crystal & space group & theory & result \\
\hline
BaPtPb$_3$ & I4mm & optB88-vdW & elastic constant C44 7.09 GPa; Poisson's ratio (Hill average) 0.399; longitudinal speed of sound in a polycrystal 2.434 km/s; transverse speed of sound in a polycrystal 1.000 km/s; elastic Debye temperature 105.8 K \\
HfPtAl & P6$_3$/mmc & SevenNet-0 (machine-learned potential) & elastic constant C44 30.53 GPa; Poisson's ratio (Hill average) 0.408; longitudinal speed of sound in a polycrystal 3.942 km/s; transverse speed of sound in a polycrystal 1.557 km/s; elastic Debye temperature 203.4 K \\
MgGa$_2$GeN$_4$ & I$\bar{4}$2m & PET-MAD-S 1.6 (machine-learned potential) & elastic constant C44 153.8 GPa; Poisson's ratio (Hill average) 0.255; longitudinal speed of sound in a polycrystal 7.691 km/s; transverse speed of sound in a polycrystal 4.412 km/s; elastic Debye temperature 645.6 K \\
LiBeP & F$\bar{4}$3m & GGA-PBEsol & elastic constant C44 59.28 GPa; Poisson's ratio (Hill average) 0.190; longitudinal speed of sound in a polycrystal 8.871 km/s; transverse speed of sound in a polycrystal 5.489 km/s; elastic Debye temperature 773.5 K \\
Ag2TlGaO4 & P-3m1 & HSE & elastic constant C44 9.10 GPa; Poisson's ratio (Hill average) 0.396 \\
Mg4Co & I4/m & SevenNet-l3i5 (machine-learned potential) & elastic constant C44 26.94 GPa; Poisson's ratio (Hill average) 0.355; longitudinal speed of sound in a polycrystal 4.665 km/s; transverse speed of sound in a polycrystal 2.211 km/s; elastic Debye temperature 277.0 K \\
C3Si4Ge7 & R3m & PET-MAD-S 1.6 (machine-learned potential) & elastic constant C44 54.93 GPa; Poisson's ratio (Hill average) 0.244; Vickers hardness (empirical estimate) 9.366 GPa; longitudinal speed of sound in a polycrystal 6.357 km/s; transverse speed of sound in a polycrystal 3.700 km/s; elastic Debye temperature 473.5 K \\
ScInAlN$_3$ & P3m1 & PET-OMat-S (machine-learned potential) & elastic constant C44 97.12 GPa; Poisson's ratio (Hill average) 0.260; longitudinal speed of sound in a polycrystal 7.674 km/s; transverse speed of sound in a polycrystal 4.372 km/s; elastic Debye temperature 650.7 K \\